First-principles data

At the one-shot HSE06 on r2SCAN+rVV10 orbitals and geometries level, an unsupported 2-cation-layer (001) slab cleaved from ferroelectric o-HfO2 (Pca21) (polar along c, each face carrying 2 H2O per 26 Å² surface cell) (remark: not checked against measurements; it may have no barrier to the lower form; sensitive to the arrangement of H; only metastable; the k-mesh can miss a band edge) shows an Eea relative to the bulk conduction-band edge (positively polarised face) of -0.03 eV and an Eea relative to the bulk conduction-band edge (negatively polarised face) of 0.35 eV.
At the rev-vdW-DF2 level, the band of the twist of CH2 bonded to C and N (mixed with the wag of CH2 bonded to C and N; one mode per cell) at the reacting site after the step (O)2Hf(NEtMe)2* + H2O → (O)2Hf(NEtMe)(OH)* + HNEtMe (earlier: Hf(NEtMe)4 binds at O-H and loses NEtMe as HNEtMe, then the grafted group loses NEtMe as HNEtMe to another O-H) on amorphous SiO2 with 4.1 OH per nm² (1.5 nm² cell) (remark: such values missed their lab check in r2SCAN+rVV10; one small patch, and a learned potential made the glass; the product may have lower forms) shows a harmonic normal-mode frequency of 1299 cm⁻¹.